ScHSe (P-6m2) was studied in HSE06 hybrid DFT, where its theoretical direct band gap equals 1.48 eV.